Calculated properties

Formula  Theory  Remark  Result
NH_ad → H_ad + N_ad on MoSi$_{2}$(10$\bar{1}$1) (hexagonal, Si termination)  optB88-vdW//rev-vdW-DF2  the same calculation in rev-vdW-DF2 missed its lab check  reaction barrier measured from the adsorbed reactant 1.42 eV
reaction TiCpCl3* → Ti(cyclo[CCHCHCHCH])Cl3* + H* on Si-terminated C54-TiSi2(111)  r2SCAN+rVV10//rev-vdW-DF2  the same calculation in rev-vdW-DF2 missed its lab check  reaction barrier measured from the adsorbed reactant 1.02 eV; apparent activation barrier, referenced to the gas-phase reactant 0.43 eV
surface reaction Rh(C$_{2}$H$_{5}$)Cl$_{2}$_ads → Rh(C$_{2}$H$_{4}$)Cl$_{2}$_ads + H_ads on single-crystal Rh(111)  RPBE//rev-vdW-DF2  -  reaction barrier measured from the adsorbed reactant 0.79 eV
surface reaction CHCH(O)CHC_ads → CCHCH(C)O_ads + H_ads on single-crystal Ir(111)  optB88-vdW//rev-vdW-DF2  the same calculation in rev-vdW-DF2 missed its lab check  reaction barrier measured from the adsorbed reactant 0.70 eV
the reaction SiH3I* → SiH2I* + H* on Si-terminated TaSi2(10-12)  RPBE//rev-vdW-DF2  it probably has a faster way to split; the saddle is mainly another motion than the bond's breaking; the reactant is unbound in this method, so this means little; the top lies below the separated reactants or products  reaction barrier measured from the adsorbed reactant -0.03 eV
the reaction Mo(NH2)(PF3)3* → Mo(NH)(PF3)3* + H* on Mo/N-terminated β-Mo2N(001)  r2SCAN+rVV10//rev-vdW-DF2  the same calculation in rev-vdW-DF2 missed its lab check  reaction barrier measured from the adsorbed reactant 1.55 eV
the reaction Ta(NH)I5* → TaI5* + NH* on N-terminated ε-TaN(10-11)  rev-vdW-DF2  this method missed its lab check; a pose with a barely broken bond is lower; the path may rise further; the barrier may be far too high, as the path may not begin at the reactant's lowest pose; only an estimate, as no saddle converged; a reactant or product has no intact minimum  reaction barrier measured from the adsorbed reactant 0.26 eV
surface reaction SiH$_{2}$Cl$_{2}$_ads → SiHCl$_{2}$_ads + H_ads on single-crystal Mo(110)  optB88-vdW//rev-vdW-DF2  the same calculation in rev-vdW-DF2 missed its lab check; it probably has a faster way to split; further bonds break past the saddle  reaction barrier measured from the adsorbed reactant 0.02 eV; apparent activation barrier, referenced to the gas-phase reactant -2.41 eV
reaction Ru(C2H5)Cp(CO)2* → Ru(C2H4)Cp(CO)2* + H* on Ru(10-15)  optB88-vdW//rev-vdW-DF2  the same calculation in rev-vdW-DF2 missed its lab check  reaction barrier measured from the adsorbed reactant 1.24 eV; apparent activation barrier, referenced to the gas-phase reactant -2.09 eV
CO_ad → C$_{ad}$ + O_ad on Al/Ni-terminated NiAl(110)  rev-vdW-DF2  this method missed its lab check  reaction barrier measured from the adsorbed reactant 1.56 eV; apparent activation barrier, referenced to the gas-phase reactant 0.28 eV
the reaction SiClF3* → SiClF2* + F* on Si-terminated NiSi2(111)  r2SCAN+rVV10//rev-vdW-DF2  the same calculation in rev-vdW-DF2 missed its lab check  reaction barrier measured from the adsorbed reactant 1.08 eV; apparent activation barrier, referenced to the gas-phase reactant 0.79 eV
the reaction CH2CHCH2* → CH2CHCH* + H* on Ni/Si-terminated NiSi(111)  r2SCAN+rVV10//rev-vdW-DF2  the same calculation in rev-vdW-DF2 missed its lab check; the barrier may be too low, as DFT didn't follow the whole path  reaction barrier measured from the adsorbed reactant 1.34 eV
H atom transfer from adsorbed CH$_{2}$CC to the Al-terminated RuAl(100) surface, leaving CHCC*  rev-vdW-DF2  this method missed its lab check  reaction barrier measured from the adsorbed reactant 1.36 eV
CH$_{3}$NH$_{2}$(a) → CH$_{3}$NH(a) + H(a) on CoAl(110)-Al/Co  optB88-vdW//rev-vdW-DF2  the same calculation in rev-vdW-DF2 missed its lab check  reaction barrier measured from the adsorbed reactant 0.94 eV; apparent activation barrier, referenced to the gas-phase reactant -0.16 eV
the reaction C2H5* → CH3CH* + H* on Si-terminated Mo5Si3(110)  RPBE//rev-vdW-DF2  the barrier may be too low, as DFT didn't follow the whole path  reaction barrier measured from the adsorbed reactant 1.02 eV
the reaction Al(CH3)Cl2* → Al(CH3)Cl* + Cl* on Al/Sc-terminated Al3Sc(111)  rev-vdW-DF2  this method missed its lab check  reaction barrier measured from the adsorbed reactant 0.04 eV; apparent activation barrier, referenced to the gas-phase reactant -1.65 eV